Simulation summary

At the PET-OMat-S (machine-learned potential) level, Cd substituting for Al (6-fold site) in YAl3N4 (C2/m) (1 in 12) shows a substitution energy E<sub>sub</sub> of 4.33 eV.
At the DFT-PBE level, a neutral vacant Si site (Va<sub>Si</sub>) in ordered MgSn<sub>0.5</sub>Si<sub>0.5</sub>N<sub>2</sub> (I-4, No. 82) (cell size N<sub>atoms</sub> = 32) shows a computed max. energy gap near E<sub>F</sub> of 0.598 eV and a computed electronic gap between occupied and empty levels of 0.000 eV.
According to HSE06@PBE, neutral antisite Al on the In sublattice (Al<sub>In</sub>) in AlCdInTe<sub>4</sub> (I-4, No. 82) (cell size N<sub>atoms</sub> = 35) has a computed max. energy gap near E<sub>F</sub> of 2.134 eV and a computed electronic gap between occupied and empty levels of 2.134 eV.
According to DFT (LDA), S substituting for N (site 2 of 2) in Ti8CN3 (Cmmm) (1 in 6) has a DOS near E<sub>F</sub> (about ±0.4 eV) of 0.551 states/eV per atom.
At the DFT-r2SCAN level, the (11-20) surface of ScZn2Te3H (P-6m2) (3.9 Å film) shows a valence band maximum below the vacuum level of 5.85 eV.
According to HSE06@PBE, ordered LiZn<sub>0.25</sub>Cd<sub>0.75</sub>P (P-43m, No. 215) has a computed electronic band gap of 1.50 eV.
According to DFT (LDA), the (311) surface of Al (Fm-3m) (3.6 Å film) has a DOS near E<sub>F</sub> (about ±0.2 eV) of 0.637 states/eV per atom.
At the DFT-PBE level, the (110) surface of CdO (F-43m) (9.0 Å film) shows a valence band maximum below the vacuum level of 5.63 eV.